DFT results

tetragonal Cd1 Cu2 Sn1 Te4 (space group I-42m)
functional: DFT-HSE06
calculated direct band gap: 0.74 eV
mass per unit volume: 5.92 g/cc
experimental value: density = 6.127 g/cm³ (stannite, 300 K, X-ray)